Calculated properties

crystal & symmetry & functional & magnetic moment per atom [μB/atom] \\
\hline
LiLa2RuO6 & P21/c & r²SCAN & 0.0 \\